First-principles data

HSE06 (partly with r2SCAN force constants) + T-matrix run on zinc-blende InP (space group F-43m), vacancy on In's site, charge -3 (remark: not checked against measurements; the defect's scattering is probably a little low; a weak resonance can come from the cell's size; the change in the bonds probably reaches beyond the atoms calculated; from a small supercell, whose images affect the defect strongly; a lower structure may have been missed; this charge state may not be the stable one) finished: resonance frequency for phonon scattering = 3.1 THz
HSE06 (partly with r2SCAN force constants) + T-matrix run on GaAs, Cl replacing As (Cl_As), uncharged defect, chlorine relaxed away from the ideal site (remark: not checked against measurements; rough, as an atom is too loosely held to be harmonic) finished: resonance frequency for phonon scattering = 0.96 THz
r2SCAN + T-matrix run on GaP, interstitial O atom (Oᵢ), charge-neutral (remark: not checked against measurements; rough, as an atom is too loosely held to be harmonic) finished: resonance frequency for phonon scattering = 1.1 THz
PBEsol (partly with r2SCAN force constants) + T-matrix run on corundum (Al₂O₃), Mo replacing Al (Mo_Al), q = +3 (remark: not checked against measurements; the defect's scattering is probably a little low; a weak resonance can come from the cell's size) finished: resonance frequency for phonon scattering = 4.0 THz
PBEsol (partly with r2SCAN force constants) + T-matrix run on CdTe, Zn replacing Cd (Zn_Cd), charge-neutral (remark: not checked against measurements; a lower structure may have been missed; this charge state may not be the stable one) finished: resonance frequency for phonon scattering = 1.6 THz
HSE06 (partly with r2SCAN force constants) + T-matrix run on zincblende GeSi, Fe replacing Ge (Fe_Ge), ordered structure, charge state -1, 1 unpaired electron (remark: not checked against measurements; leaves out scattering by the defect's spin or reorientation; rough, as its electronic state depends on the k-points; the real, disordered material conducts heat much less well) finished: resonance frequency for phonon scattering = 1.4 THz
r2SCAN + T-matrix run on C (space group Fd3̄m), substitutional I dopant (I_C), q = +1 (remark: not checked against measurements) finished: resonance frequency for phonon scattering = 5.8 THz
PBEsol (partly with r2SCAN force constants) + T-matrix run on beta-Si₃N₄, Sn replacing Si (Sn_Si), charge state -2, Sn relaxed off-center, resembling an interstitial–vacancy pair (remark: not checked against measurements; the defect's scattering is probably a little low; a weak resonance can come from the cell's size; this method makes the pure crystal's conductivity far too high) finished: resonance frequency for phonon scattering = 3.0 THz
r2SCAN + T-matrix run on wurtzite BeO (space group P6₃mc), Cr replacing Be (Cr_Be), charge state -1, 5 unpaired electrons (remark: not checked against measurements; the defect's scattering is probably a little low; a weak resonance can come from the cell's size; leaves out scattering by the defect's spin or reorientation) finished: resonance frequency for phonon scattering = 3.8 THz
r2SCAN + T-matrix run on GaN, P replacing N (P_N), charge-neutral (remark: not checked against measurements) finished: resonance frequency for phonon scattering = 4.0 THz
HSE06 (partly with r2SCAN force constants) + T-matrix run on rutile GeO2 (space group P42/mnm), Sn on Ge's site, neutral (remark: not checked against measurements) finished: resonance frequency for phonon scattering = 3.9 THz
PBEsol (partly with r2SCAN force constants) + T-matrix run on MgO, interstitial Fe atom (Feᵢ), charge state +2, 4 unpaired electrons (remark: not checked against measurements; the defect's scattering is probably a little low; a weak resonance can come from the cell's size; leaves out scattering by the defect's spin or reorientation) finished: resonance frequency for phonon scattering = 1.9 THz